With hybrid DFT (HSE06), we obtain for Hf5VN6 in C2/m a calculated bandgap of 0.00 eV.

Calculations on Cr1 O1 Se2 U1 in C2/m, monoclinic with DFT (r2SCAN) yield a mean Cr Bader volume of 10.5 Å^3, a mean U Bader volume of 19.2 Å^3, a mean O Bader volume of 11.8 Å^3 and a mean Se Bader volume of 25.3 Å^3.

Calculations on Al2 Ga3 La3 O14 Sn1 in P321, trigonal with GW (G0W0@r2SCAN) yield a calculated bandgap of 6.26 eV.

Calculations on Bi1 Ca2 Pd3 in R-3m, rhombohedral with DFT (r2SCAN) yield a Pd 4d electron count per atom (filled states) of 9.5, a mean energy of the filled palladium 4d states measured from the Fermi level of -2.96 eV, a Bi 6s electron count per atom (filled states) of 1.7, a mean energy of the filled bismuth 6s states measured from the Fermi level of -11.71 eV, a Bi 6p electron count per atom (filled states) of 3.8 and a mean energy of the filled bismuth 6p states measured from the Fermi level of -3.74 eV.

With r2SCAN+U, we obtain for Mg30NiFeO32 in P4/mmm a μ_Ni of -1.68 μB and a μ_Fe of 3.42 μB.

Calculations on Br8 Cs1 H2 Tc1 in P-1, triclinic with r2SCAN+rVV10 yield an avg. Bader charge (Cs) of 0.86 e, an avg. Bader charge (Tc) of 1.43 e, an avg. Bader charge (H) of 0.22 e and an avg. Bader charge (Br) of -0.34 e.

Calculations on Pd9 Sn2 Zr1 in P4/mmm, tetragonal with DFT (r2SCAN) yield an avg. Bader charge (Zr) of 1.83 e, an avg. Bader charge (Pd) of -0.39 e and an avg. Bader charge (Sn) of 0.85 e.

With DFT (r2SCAN), we obtain for Ba2 La1 Nb5 O15 in P4/mbm, tetragonal a mean Ba Bader volume of 23.6 Å^3, a mean La Bader volume of 17.4 Å^3, a mean Nb Bader volume of 9.3 Å^3 and a mean O Bader volume of 13.6 Å^3.

Calculations on Ni3Ga2 in R-3m with DFT (r2SCAN) yield a G-modulus of 57.8 GPa, an elastic modulus (E) of 157 GPa, a negative ratio of transverse to axial strain of 0.35, a ρ of 8.98 g/cm3, a B of 178 GPa and a universal anisotropy factor A$_{U}$ of 5.7.

Calculations on Ca4RhO6 in R-3c with DFT (r2SCAN) yield a net magnetization of 0.09 μB/atom.

Calculations on Ac2 O5 Tc1 in I4/m, tetragonal with DFT (r2SCAN) yield an energy separation ΔE to the next valence band of 0.00 eV.

With DFT (r2SCAN), we obtain for Ac3 Al1 S7 V1 in P6$_{3}$, hexagonal an electric field gradient V$_{zz}$ at Al of -0.53 ×10²¹ V/m², an Al-site field-gradient asymmetry parameter of 0.00, a modulus of the aluminum nuclear quadrupole coupling e²Qq/h of 1.87 MHz, a highest Al NQR frequency of 0.561 MHz, an electric field gradient V$_{zz}$ at Ac of 27.3 ×10²¹ V/m² and an Ac-site field-gradient asymmetry parameter of 0.67.